## GeBiF5 (C2/c)
sX-LDA results
theoretical E_g: 3.85 eV

## BaPt2In (R-3m)
HSE06 results
theoretical E_g: 0.00 eV

## InAl3AsSb3 (Cm), at p = 2 GPa
PBE0-1/3 results
theoretical direct band gap: 2.168 eV

## BaSrCaFeO6 (F-43m)
mBEEF results
net magnetization: 0.40 μB/atom

## LiZrCu4 (F-43m)
PET-OMat-S (machine-learned potential) results
lowest Γ-point phonon frequency excluding acoustic modes (imaginary reported as negative): 104.4 cm^-1

## BaTa2O6 (P4/mmm), using the SrTa2O6 cell parameters
PBEsol results
remark: without LO-TO splitting
highest optical phonon frequency at Γ: 936 cm^-1

## SrGa4O7 (C2/c), +1.6% uniaxial strain along [001], other dimensions held
MACE-MPA-0+D3(BJ) (machine-learned potential) results
lowest Γ-point phonon frequency excluding acoustic modes (imaginary reported as negative): 69.38 cm^-1

## ordered ZnS0.6Se0.4 (R-3m)
AM05 results
average DOS within approximately ±0.2 eV of the Fermi level: 0.194 states/eV per atom

## Sc2NbVSi2 (P-4m2)
HSE03 results
remark: doubtful
Γ-point frequency of the computational cell's topmost phonon branch: 356.1 cm^-1
largest atomic spin magnetic moment: 1.370 Bohr magnetons

## Mg2BN2I (C2/c)
PBEsol results
theoretical direct band gap: 3.417 eV

## CdP2 (Pna2_1), +2.4% isotropic strain within the (001) plane
PBEsol results
strain energy: 8.092 meV atom⁻¹
average in-plane stress (tensile positive): 2.325 GPa

## PtRhCu2 (Fm-3m)
PBEsol results
largest atomic spin magnetic moment: 0.511 Bohr magnetons

## TiAgZn2 (Fm-3m)
PBEsol results
remark: without LO-TO splitting
highest optical phonon frequency at Γ: 242 cm^-1

## TeBr3 (Cm)
optB88-vdW results
average volume per atom: 34.5 A^3/atom

## In6WO12 (R-3), -3.6% strain along [0001], no Poisson relaxation
r²SCAN results
average nearest-neighbor distance: 2.011 Å
distance from indium to the closest atom in its first coordination shell: 2.068 Å
longest In bond length in the first coordination shell: 2.277 Å

## CaCuRuSi2 (I-4m2)
MACE-MPA-0 (machine-learned potential) results
average volume per atom: 16.6 A^3/atom

## ordered Mg0.2Cd0.8O (I-4), -2.25% strain along [001], no Poisson relaxation
PBEsol results
lowest Γ-point phonon frequency excluding acoustic modes (imaginary reported as negative): 74.00 cm^-1

## SrAuZn3 (Fmm2)
optPBE-vdW results
average DOS within approximately ±0.4 eV of the Fermi level: 0.494 states/eV per atom

## CaRuZn (Imma)
PBEsol results
bulk resistivity at room temperature: 28.0 uOhm cm

## InGa2AsSb2 (P3m1), under biaxial strain of -4.5% in the (10-10) plane, other dimensions fixed
r²SCAN results
average DOS within approximately ±0.2 eV of the Fermi level: 0.039 states/eV per atom
strain energy: 52.28 meV atom⁻¹
average in-plane stress (tensile positive): -7.126 GPa

## F (Fmmm), at p = 2 GPa
RS-DDH results
theoretical E_g: 10.03 eV

## InO (I4/mmm), at p = 8 GPa
r²SCAN results
lattice parameter along the a axis: 3.827 Å
lattice constant c: 9.317 Å
theoretical density: 6.369 g/cm3
average nearest-neighbor distance: 2.157 Å
distance from indium to the closest atom in its first coordination shell: 2.157 Å
longest In bond length in the first coordination shell: 2.157 Å

## LaPdGa5 (P4/mmm)
HSE06 results
remark: doubtful: it includes the strain energy of another functional's geometry
E_form: -0.59 eV per atom

## Cd2Zn2S3Se (Amm2)
Stillinger-Weber (force field) results
bulk modulus: 69 GPa